Simulation summary

Li2OsCl6 (No. 148), Zn incorporated on the Li sublattice (Zn_Li), 1 out of 8; r2SCAN+rVV10; mean density of states in a window of roughly ±0.4 eV centred on EF 0.294 states/eV per atom; near-EF spin polarization -97.34 %; net magnetic moment of the simulation cell (spin only) 7 μ_B; maximum site-projected spin moment 1.175 μ_B
CoNiCu2 (R3m), neutral Cu-on-Ni antisite, 36-atom cell; DFT (r2SCAN); mean density of states in a window of roughly ±0.4 eV centred on EF 0.685 states/eV per atom; near-EF spin polarization -58.91 %; net magnetic moment of the simulation cell (spin only) 20.74 μ_B; maximum site-projected spin moment 1.899 μ_B
SrPt4B (No. 191), Al incorporated on the Pt sublattice (Al_Pt) (6-fold site), 1 out of 24; r2SCAN+SOC; mean density of states in a window of roughly ±0.4 eV centred on EF 0.376 states/eV per atom
Nb4ZnAlC2 (P-6m2), neutral Nb vacancy (site 1 of 2), 32-atom cell; HSEsol; mean density of states in a window of roughly ±0.4 eV centred on EF 0.324 states/eV per atom
SnSi3C2Ge2 (Pm), neutral Si vacancy (site 3 of 6), 32-atom cell; DFT (PBEsol); mean density of states in a window of roughly ±0.4 eV centred on EF 0.197 states/eV per atom
C11b Ti2Pd; DFT (LDA); mean density of states in a window of roughly ±0.4 eV centred on EF 0.807 states/eV per atom
Ba2Mg4Sn3Bi (No. 115), neutral Mg monovacancy (V_Mg) (site 2 of 3), 30-atom supercell; hybrid DFT (HSE06) (remark: doubtful); mean density of states in a window of roughly ±0.4 eV centred on EF 0.268 states/eV per atom
Y6BiAs2S3 (No. 2), neutral As on the S site (As_S) (site 1 of 2), 36-atom supercell; DFT (PBEsol); mean density of states in a window of roughly ±0.4 eV centred on EF 0.318 states/eV per atom